DFT results

formula & case & theory & remark & shortest bond length Si-Ti [Å] & longest bond length Si-Ti [Å] & shortest bond length Si-Si [Å] & longest bond length Si-Si [Å] & bond length Si-Si (to the adsorbate) [Å] \\
\hline
pristine C54 TiSi2(001) & surface Si atom (bonded to 4 Ti and 2 Si, and to Si of the adsorbate; level with the adsorbate-free surface's top heavy atom) beside reacted Si2H6 (split into 2 × SiH3 (on Si and Ti)), adsorbed at an areal density of 0.64/nm² & r2SCAN+rVV10 & the thin slab distorts; the surface is metastable, as it has a lower form; other products may be lower & 2.53 & 2.94 & 2.54 & 2.57 & 2.34 \\